First-principles data

According to r2SCAN+rVV10, chalcopyrite magnesium germanium arsenide (100) on a cubic zirconia(111) substrate has a work of separation of 0.87 J/m2, a minimum interfacial distance of 1.97 Å and an interfacial dipole shift of 0.60 eV.